First-principles data

RbKCl2 (R-3m), (11-20) surface, 4.5 Å film by PBE0@PBE => calculated minimum direct band gap 6.525 eV